First-principles data

Q: What does DFT-r2SCAN give for Pt₁₂W [Im-3, no. 204]?
A: The cell length a is 7.437 Å, the mass density is 20.39 g cm⁻³, the mean NN distance is 2.666 Å and the shortest interatomic distance is 2.666 Å.

Q: What does DFT-r2SCAN give for AlGeP [P3m1, no. 156]?
A: The cell length a is 3.919 Å and the c lattice constant is 9.624 Å.

Q: What does DFT-PBEsol give for the point defect Ru_In in InNi₃ [Pm-3m, no. 221] (12.5% Ru doping)?
A: The cell length a is 3.663 Å, the average distance from the dopant site to its 12 nearest neighbors is 2.507 Å and the relative change in volume per atom is -1.610 %.

Task: estimate the r2SCAN+rVV10 result for the point defect As_S in MoSTe [P-6m2, no. 187] (1/8 substitution).
Answer: cell length a 3.356 Å, c lattice constant 13.21 Å, average distance from the dopant site to its 3 nearest neighbors 2.563 Å and relative change in volume per atom -0.323 %